Crystal; Space group; Method; Result
SrMg2In2; P4/nmm; r²SCAN; "bare Drude plasma energy 4.93 eV; minimum Drude plasma frequency over polarization directions 3.56 eV; energy of the lowest-lying plasmon 10.65 eV; Q_LSP (−ε′/ε″) at 633 nm 0.31; solar absorptance of an opaque sample 36 %; luminous transmittance of a 10 nm thick film 27 %"
Mg6CuAu5; Cmmm; r²SCAN; "bare Drude plasma energy 8.00 eV; minimum Drude plasma frequency over polarization directions 7.73 eV; energy of the lowest-lying plasmon 7.84 eV; Q_LSP (−ε′/ε″) at 633 nm 2.0; solar absorptance of an opaque sample 15 %; luminous transmittance of a 10 nm thick film 23 %"
Pd5Pt6In; Immm; r²SCAN; "bare Drude plasma energy 4.77 eV; minimum Drude plasma frequency over polarization directions 4.47 eV; Q_LSP (−ε′/ε″) at 633 nm 0.90; solar absorptance of an opaque sample 25 %; luminous transmittance of a 10 nm thick film 21 %; spectral width of the indefinite-permittivity range 0.00 eV"
MgPd3B; C2; r²SCAN; "bare Drude plasma energy 3.59 eV; minimum Drude plasma frequency over polarization directions 3.06 eV; Q_LSP (−ε′/ε″) at 633 nm 0.25; solar absorptance of an opaque sample 41 %; luminous transmittance of a 10 nm thick film 27 %; spectral width of the indefinite-permittivity range 0.00 eV"
ScNi2B2C; I4/mmm; r²SCAN; "bare Drude plasma energy 4.56 eV; solar absorptance of an opaque sample 46 %; luminous transmittance of a 10 nm thick film 27 %; average interband contribution to Im(ε) in the 800–2500 nm range 19"
Y2ZnAl3; P63/mmc; r²SCAN; "bare Drude plasma energy 4.02 eV; minimum Drude plasma frequency over polarization directions 3.46 eV; energy of the lowest-lying plasmon 14.09 eV; solar absorptance of an opaque sample 41 %; luminous transmittance of a 10 nm thick film 21 %; spectral width of the indefinite-permittivity range 0.00 eV"
Ba2In4GaGe3; P-4m2; r²SCAN; "bare Drude plasma energy 4.66 eV; minimum Drude plasma frequency over polarization directions 0.89 eV; energy of the lowest-lying plasmon 11.31 eV; solar absorptance of an opaque sample 39 %; luminous transmittance of a 10 nm thick film 19 %; spectral width of the indefinite-permittivity range 0.48 eV"
Sc4NS3; Cmmm; r²SCAN; "bare Drude plasma energy 3.35 eV; minimum Drude plasma frequency over polarization directions 2.96 eV; energy of the lowest-lying plasmon 19.36 eV; Q_LSP (−ε′/ε″) at 633 nm 0.65; solar absorptance of an opaque sample 51 %; luminous transmittance of a 10 nm thick film 65 %"
TaNb2Rh5; Pbam; r²SCAN; "bare Drude plasma energy 3.42 eV; minimum Drude plasma frequency over polarization directions 3.04 eV; energy of the lowest-lying plasmon 10.68 eV; solar absorptance of an opaque sample 38 %; luminous transmittance of a 10 nm thick film 14 %; spectral width of the indefinite-permittivity range 0.00 eV"
BaAu4Sn; Cmcm; r²SCAN; "bare Drude plasma energy 4.37 eV; minimum Drude plasma frequency over polarization directions 3.59 eV; energy of the lowest-lying plasmon 10.34 eV; Q_LSP (−ε′/ε″) at 633 nm 0.50; solar absorptance of an opaque sample 37 %; luminous transmittance of a 10 nm thick film 32 %"
CaNiZnGe2; I-4m2; r²SCAN; "bare Drude plasma energy 4.90 eV; minimum Drude plasma frequency over polarization directions 4.72 eV; energy of the lowest-lying plasmon 14.97 eV; solar absorptance of an opaque sample 48 %; luminous transmittance of a 10 nm thick film 34 %; spectral width of the indefinite-permittivity range 0.00 eV"
LaNiC; P-1; r²SCAN; "bare Drude plasma energy 3.43 eV; minimum Drude plasma frequency over polarization directions 2.92 eV; energy of the lowest-lying plasmon 12.97 eV; solar absorptance of an opaque sample 54 %; luminous transmittance of a 10 nm thick film 31 %; spectral width of the indefinite-permittivity range 0.00 eV"
Y2AlGe2; P4/mbm; r²SCAN; "bare Drude plasma energy 3.23 eV; minimum Drude plasma frequency over polarization directions 3.03 eV; energy of the lowest-lying plasmon 15.59 eV; solar absorptance of an opaque sample 47 %; luminous transmittance of a 10 nm thick film 17 %; spectral width of the indefinite-permittivity range 0.00 eV"
ScZr2N2; Immm; r²SCAN; "bare Drude plasma energy 4.33 eV; minimum Drude plasma frequency over polarization directions 3.95 eV; energy of the lowest-lying plasmon 14.14 eV; solar absorptance of an opaque sample 48 %; luminous transmittance of a 10 nm thick film 35 %; spectral width of the indefinite-permittivity range 0.00 eV"
Pt6CuGa; Fm-3m; r²SCAN; "bare Drude plasma energy 4.77 eV; energy of the lowest-lying plasmon 22.05 eV; Q_LSP (−ε′/ε″) at 633 nm 0.13; solar absorptance of an opaque sample 31 %; luminous transmittance of a 10 nm thick film 15 %; average interband contribution to Im(ε) in the 800–2500 nm range 66"
Li2YTl; Fm-3m; r²SCAN; "bare Drude plasma energy 1.90 eV; energy of the lowest-lying plasmon 8.75 eV; solar absorptance of an opaque sample 52 %; luminous transmittance of a 10 nm thick film 26 %; average interband contribution to Im(ε) in the 800–2500 nm range 19"
AgAl8; I4/mmm; r²SCAN; "bare Drude plasma energy 9.02 eV; minimum Drude plasma frequency over polarization directions 8.65 eV; energy of the lowest-lying plasmon 15.75 eV; Q_LSP (−ε′/ε″) at 633 nm 1.3; solar absorptance of an opaque sample 12 %; luminous transmittance of a 10 nm thick film 9 %"
Ca2Au4ZnAl3; P-4m2; r²SCAN; "bare Drude plasma energy 5.38 eV; minimum Drude plasma frequency over polarization directions 4.47 eV; energy of the lowest-lying plasmon 8.39 eV; Q_LSP (−ε′/ε″) at 633 nm 1.1; solar absorptance of an opaque sample 27 %; luminous transmittance of a 10 nm thick film 31 %"
LaAg3Ga3; P21/m; r²SCAN; "bare Drude plasma energy 4.04 eV; minimum Drude plasma frequency over polarization directions 2.96 eV; energy of the lowest-lying plasmon 11.95 eV; Q_LSP (−ε′/ε″) at 633 nm 0.21; solar absorptance of an opaque sample 37 %; luminous transmittance of a 10 nm thick film 23 %"
LaPd2Al; Pnma; r²SCAN; "bare Drude plasma energy 2.72 eV; minimum Drude plasma frequency over polarization directions 2.58 eV; energy of the lowest-lying plasmon 11.71 eV; Q_LSP (−ε′/ε″) at 633 nm 0.19; solar absorptance of an opaque sample 42 %; luminous transmittance of a 10 nm thick film 27 %"
Y5Ni2Ge; I4/mcm; r²SCAN; "bare Drude plasma energy 2.05 eV; energy of the lowest-lying plasmon 13.53 eV; Q_LSP (−ε′/ε″) at 633 nm 0.18; solar absorptance of an opaque sample 44 %; luminous transmittance of a 10 nm thick film 30 %; spectral width of the indefinite-permittivity range 0.00 eV"
Ba3Cu2Si4; C2/m; r²SCAN; "bare Drude plasma energy 2.78 eV; minimum Drude plasma frequency over polarization directions 1.60 eV; energy of the lowest-lying plasmon 11.12 eV; solar absorptance of an opaque sample 58 %; luminous transmittance of a 10 nm thick film 46 %; spectral width of the indefinite-permittivity range 0.00 eV"
MnAgZn6; P4/mmm; r²SCAN; "bare Drude plasma energy 7.15 eV; minimum Drude plasma frequency over polarization directions 6.79 eV; energy of the lowest-lying plasmon 12.74 eV; Q_LSP (−ε′/ε″) at 633 nm 0.59; solar absorptance of an opaque sample 29 %; luminous transmittance of a 10 nm thick film 19 %"
Zr5GaSi3; P63/mcm; r²SCAN; "bare Drude plasma energy 2.93 eV; minimum Drude plasma frequency over polarization directions 2.11 eV; energy of the lowest-lying plasmon 17.31 eV; solar absorptance of an opaque sample 47 %; luminous transmittance of a 10 nm thick film 23 %; spectral width of the indefinite-permittivity range 0.00 eV"
LaPtCuSi2; I-4m2; r²SCAN; "bare Drude plasma energy 5.12 eV; minimum Drude plasma frequency over polarization directions 4.68 eV; energy of the lowest-lying plasmon 14.58 eV; solar absorptance of an opaque sample 45 %; luminous transmittance of a 10 nm thick film 33 %; spectral width of the indefinite-permittivity range 0.00 eV"
Ba2Sr5Bi3P2; I4/mmm; r2SCAN+rVV10; "bare Drude plasma energy 1.58 eV; minimum Drude plasma frequency over polarization directions 0.97 eV; energy of the lowest-lying plasmon 10.37 eV; solar absorptance of an opaque sample 71 %; luminous transmittance of a 10 nm thick film 46 %; spectral width of the indefinite-permittivity range 0.00 eV"
CaAg4; I4/m; r²SCAN; "bare Drude plasma energy 6.22 eV; minimum Drude plasma frequency over polarization directions 6.15 eV; energy of the lowest-lying plasmon 8.58 eV; Q_LSP (−ε′/ε″) at 633 nm 1.3; solar absorptance of an opaque sample 26 %; luminous transmittance of a 10 nm thick film 38 %"
BaLa2Mg9; R-3m; r²SCAN; "bare Drude plasma energy 3.14 eV; minimum Drude plasma frequency over polarization directions 3.04 eV; energy of the lowest-lying plasmon 9.99 eV; Q_LSP (−ε′/ε″) at 633 nm 0.71; solar absorptance of an opaque sample 33 %; luminous transmittance of a 10 nm thick film 29 %"
LaZr2Zn; P4mm; r²SCAN; "bare Drude plasma energy 3.64 eV; minimum Drude plasma frequency over polarization directions 2.95 eV; energy of the lowest-lying plasmon 12.75 eV; Q_LSP (−ε′/ε″) at 633 nm 0.45; solar absorptance of an opaque sample 35 %; luminous transmittance of a 10 nm thick film 23 %"
Sr2Au4Ge3Si; P-4m2; r²SCAN; "bare Drude plasma energy 5.05 eV; minimum Drude plasma frequency over polarization directions 4.11 eV; energy of the lowest-lying plasmon 12.87 eV; Q_LSP (−ε′/ε″) at 633 nm 0.41; solar absorptance of an opaque sample 38 %; luminous transmittance of a 10 nm thick film 36 %"
Mg5Pd4Ga; P4/mmm; r²SCAN; "bare Drude plasma energy 6.44 eV; minimum Drude plasma frequency over polarization directions 5.89 eV; energy of the lowest-lying plasmon 7.97 eV; Q_LSP (−ε′/ε″) at 633 nm 1.3; solar absorptance of an opaque sample 22 %; luminous transmittance of a 10 nm thick film 35 %"
ScNiPdZn; F-43m; r²SCAN; "bare Drude plasma energy 6.29 eV; energy of the lowest-lying plasmon 5.73 eV; Q_LSP (−ε′/ε″) at 633 nm 0.40; solar absorptance of an opaque sample 36 %; luminous transmittance of a 10 nm thick film 39 %; average interband contribution to Im(ε) in the 800–2500 nm range 17"